Computed values

zinc-blende InAs by PBEsol => In–As interatomic distance (4 closest As neighbours) 2.65 Å